CoPd₂ in Cmcm, magnetic ordering: 90° spiral by WC => electronic density of states near the Fermi level (within about 0.4 eV) 1.592 states/eV per atom, largest atomic spin magnetic moment 1.983 μ_B, relative energy vs. the run started with all spins parallel 191.0 meV per Co atom
ZrPt₄S₄Se₆ in P3m1 by LDA (remark: doubtful: it includes the strain energy of another functional's geometry) => formation energy from the elements -0.68 eV/atom
KAg3ZnC6N6 in P312 by HSE06 => average volume per atom 20.2 A^3/atom
La₂NP in P4/nmm by optPBE-vdW => electronic density of states near the Fermi level (within about 0.2 eV) 0.116 states/eV per atom
FeCo₂Ni₉ in P4/mmm, at 4 GPa by PBEsol => polycrystalline transverse sound velocity 3.544 km/s, Debye temperature Θ_D from the average sound velocity 541.8 K
elemental bismuth-IV in Cmce, uniaxial [001] strain of +4.5% by HSE06 => calculated VBM–CBM gap 0.00 eV; vs observed: Bi (phase not stated): band gap = 0.8 eV (monolayer, planar honeycomb bonded to SiC(0001), topologically nontrivial gap)
Ti4PdCu in P4/mmm by optB88-vdW => electronic density of states near the Fermi level (within about 0.2 eV) 0.548 states/eV per atom
Mg₂HfGeO₆ in R3, R3 ordering, 23% unlike pairs by AM05 (remark: doubtful: it includes the strain energy of another functional's geometry) => formation energy from the elements -2.54 eV/atom
CrIr₂Ni₉ in P4/mmm by HSE06 (remark: doubtful; without LO-TO splitting) => ω_max(Γ) 307 cm⁻¹
ZrNi₃Ge₂Si₂ in Pm by r²SCAN+rVV10 => formation energy from the elements -0.35 eV/atom
Hf₂GeSiO₈ in P-4m2, (001) biaxial strain, ε_∥ = +1.5%, ε_⊥ = 0 by PBEsol => average nearest-neighbor distance 1.897 Å, distance from silicon to the closest atom in its first coordination shell 1.742 Å, maximum distance from Si to its first-shell neighbors 1.930 Å
Ni4Sn3Sb in Pmm2 by LDA => electronic density of states near the Fermi level (within about 0.4 eV) 0.498 states/eV per atom
RbHg₂ScTe₄ in I222 by PET-OMAD-S+D3(BJ) (machine-learned potential) => average volume per atom 33.3 A^3/atom
Co₂Pt₄AuCu in P4mm, (110) biaxial strain, ε_∥ = +3%, ε_⊥ = 0 by PBEsol => electronic density of states near the Fermi level (within about 0.2 eV) 0.930 states/eV per atom, electron spin polarization in an energy window around E_F -50.49 %, largest atomic spin magnetic moment 2.034 μ_B, energy relative to the unstrained structure 35.21 meV/atom, average in-plane normal stress (+ tensile, − compressive) 12.46 GPa
Fe₂MnB₂ in P4/mbm by r²SCAN (remark: doubtful) => average volume per atom 8.9 A^3/atom
Ba₂MnN₃ in P-1 by PET-OMat-S (machine-learned potential) => formation energy from the elements -0.76 eV/atom